r2SCAN gives the (010) surface of La2NiAgZn (P21/m) (4.5 Å film) a calculated band-gap energy of 0.00 eV.
MACE-MPA-0 (machine-learned potential) gives the (010) Ca2O2Cl3 surface (C2/m, no. 12) (film 10.0 angstroms in thickness) a surface energy per unit area of 0.28 J/m².
PBEsol predicts that Au substituting for Ni in MgTiNi4 (F-43m) (1 in 16) has a density of states within about 0.4 eV of the Fermi energy of 0.857 states/eV per atom.
MS1 gives a neutral missing Se atom in PdTeSe (P21/m, no. 11) (48-site supercell, all Δμ = 0 relative to the elemental phases) (remark: doubtful: it includes the strain energy of another functional's geometry) a defect formation enthalpy ΔHf of 0.79 eV.
r2SCAN gives a S-on-O substitution (next to 2 Fe) in Ba3ZrFe2O9 (P-3m1, no. 164) (x_S = 11.1%) (remark: doubtful: the moment doesn't fit the electron count, so bands are partly filled on this k-mesh) a total magnetization of the cell of 8.215 μ_B and a highest spin moment of any atom of 3.438 μ_B.
As measured, AgCl (Fm-3m) has an electron affinity of 3 eV. HISS gives the (11-20) silver(I) chloride surface (R3m, no. 160) (film 6.3 angstroms in thickness) an electron affinity (EA) of 4.11 eV.
r2SCAN predicts that the (001) TaW3Mo8 surface (Immm, no. 71) (film 14.2 angstroms in thickness) has a density of states within about 0.2 eV of the Fermi energy of 0.692 states/eV per atom.
HSE06 predicts that the (110) Sc4FeZn3 surface (P4/mmm, no. 123) (film 9.1 angstroms in thickness) has a WF of 3.78 eV.
HISS+SOC gives the (11-20) surface of VWTaC3 (P3m1) (9.2 Å film) (remark: doubtful: it includes the strain energy of another functional's geometry) a surface energy per unit area of 2.78 J/m².
r2SCAN predicts that Mn substituting for Ru in Ru2Cl5I (Amm2) (1 in 8) has a density of states within about 0.4 eV of the Fermi energy of 0.575 states/eV per atom, a spin polarisation of the electronic states near the Fermi level of 34.80 % and a highest spin moment of any atom of 4.140 μ_B.
PET-OMat-S (machine-learned potential) gives the (111) surface of Mn2Rh6B (Fm-3m) (4.5 Å film) a surface energy per unit area of 1.80 J/m².
r2SCAN predicts that the (10-10) Cs2SrMnBr6 surface (P-3m1, no. 164) (film 13.3 angstroms in thickness) has a surface energy per unit area of 0.09 J/m².
PET-OMat-S (machine-learned potential) predicts that the (100) Ta2WB2 surface (P4/mbm, no. 127) (film 15.2 angstroms in thickness) has a surface energy per unit area of 3.51 J/m².
sX-LDA predicts that the (11-20) GaAl3AsSb3 surface (P3m1, no. 156) (film 8.5 angstroms in thickness) has a VBM depth below vacuum of 5.52 eV.
HSE06 gives a (110)-cut slab of Hf4C3N (thickness ≈ 11 Å, indexed as {100} in the underlying cubic cell, Ge substituted for the outermost C) a density of states within about 0.2 eV of the Fermi energy of 0.234 states/eV per atom.
HSE06 gives a Hf-on-Ti substitution in TiNb6Ga (Amm2, no. 38) (1 out of 4) a substitution energy of 0.18 eV.
SCAN predicts that Mn2CoAl (F-43m, no. 216) has a highest spin moment of any atom of 3.583 μ_B.
r2SCAN gives Si substituting for Ge in Ru4Zn2GaGe (P4/mmm) (1 in 4) a density of states within about 0.4 eV of the Fermi energy of 0.953 states/eV per atom.
MACE-MPA-0 (machine-learned potential) predicts that Au5Ag2In3 (C2/c) has a heat of formation of -0.11 eV per atom.
r2SCAN+D3(BJ) gives P substituting for O (site 4 of 8) in Hf3TiO8 (Pm) (1 in 32) (remark: doubtful: it includes the strain energy of another functional's geometry) a substitution energy of 7.58 eV.
AM05 gives a neutral missing Pt atom (4-fold site) in Sr2RhPt3Si4 (P-4m2, no. 115) (30-atom simulation cell) a density of states within about 0.4 eV of the Fermi energy of 0.487 states/eV per atom.
HSE06 gives a neutral As interstitial in LaY3As4 (Cmmm) (48-atom cell) a density of states within about 0.4 eV of the Fermi energy of 0.097 states/eV per atom.
r2SCAN+D3(BJ) predicts that Ge substituting for Nb in KNbO3 (Amm2) (1 in 8) has a substitution energy of 6.88 eV.
r2SCAN gives the (0001) MoPt3Pd3 surface (P63/m, no. 176) (film 4.5 angstroms in thickness) a surface energy per unit area of 1.85 J/m².
AM05 gives neutral B at an interstitial site in Zr3IrN (Cmcm, no. 63) (30-site supercell, all Δμ = 0 relative to the elemental phases) (remark: doubtful: it includes the strain energy of another functional's geometry) a defect formation enthalpy ΔHf of -0.07 eV.
HSE06 predicts that S substituting for P (site 1 of 3) in In8P3As2Sb3 (Cm) (1 in 9) has a calculated HOMO-LUMO gap of 0.000 eV.
r2SCAN gives ScIrSn (P-62m) a unit-cell edge length a of 7.524 Å, a lattice parameter c of 3.451 Å, a density of 10.48 g cm⁻³, a nearest-neighbor distance averaged over all atoms of 2.773 Å and a minimum interatomic distance of 2.700 Å.
PBEsol gives an Ag-on-Si substitution in ThSi2-type yttrium disilicide (I41/amd, no. 141) (x_Ag = 12.5%) a density of states within about 0.4 eV of the Fermi energy of 0.336 states/eV per atom.
r2SCAN+D3(BJ) predicts that the (110) surface of Mg3Sc4Cu (P4/mmm) (9.2 Å film) has a WF of 3.52 eV.
r2SCAN predicts that the (001) Hf6MnZn5 surface (Immm, no. 71) (film 20.5 angstroms in thickness) has a density of states within about 0.2 eV of the Fermi energy of 0.592 states/eV per atom.
HSE06 gives Y2Sc2Ge2N (I4/mmm, no. 139) a density of states within about 0.2 eV of the Fermi energy of 0.573 states/eV per atom.
Experimentally, HfGeO4 (I41/a) has a bulk modulus of 242 GPa. PBEsol predicts that hafnium germanate (P21212, no. 18) has a bulk elastic modulus of 212 GPa.